Ca2LiAuIn4 (Amm2) / AM05 (remark: doubtful: it includes the strain energy of another functional's geometry) / formation energy per atom -0.45 eV atom⁻¹
IrCoGe2Si2 (R-3m, No. 166) / DFT (r2SCAN) / formation energy per atom -0.25 eV atom⁻¹